Computed values

body-centered cubic Nb; DFT-r2SCAN; incompressibility 174 GPa [experimental value: bulk modulus 170.3 GPa (bcc, polycrystal, 298 K)]
Li2Pb2S3 (C2/m, monoclinic); DFT-PBEsol; incompressibility 29 GPa
Sc3TiAu4 (P4/mmm, tetragonal); DFT-PBEsol; incompressibility 124 GPa
half-Heusler HfIrBi (F-43m, cubic); N12; incompressibility 148 GPa
MgPt2Si2 (C2/m, monoclinic); PET-OMAD-S (machine-learned potential); incompressibility 136 GPa
CoIr2NiSi2 (I-4); DFT-PBEsol; incompressibility 230 GPa
W10AgAu (C2/m); DFT-r2SCAN; incompressibility 280 GPa
Ni2AuPb (Fm-3m); DFT (LDA); incompressibility 171 GPa
LiAgCl2 (P-4m2); DFT-PBEsol; incompressibility 30 GPa
Ta3W2Ni (P4/mmm); DFT-PBEsol; incompressibility 245 GPa
ZnInAsS (R3m, rhombohedral); PET-OMAD-S (machine-learned potential); incompressibility 59 GPa
TaTiSi (Cmcm, orthorhombic); MACE-MPA-0 (machine-learned potential); incompressibility 171 GPa
Be3CdZn3S7 (R3m, rhombohedral); PET-OMAD-S (machine-learned potential); incompressibility 79 GPa
RbKAuSb (P21/m, monoclinic); BEEF-vdW; incompressibility 15 GPa
Rh2ZnB2 (I4/mmm, tetragonal); MACE-MPA-0 (machine-learned potential) (remark: doubtful: it relaxed to a cell whose proportions differ from the given one's by over 8%); incompressibility 150 GPa
ordered TaW0.5Mo0.5N2 (P3m1, trigonal); PET-OMAD-S (machine-learned potential); incompressibility 341 GPa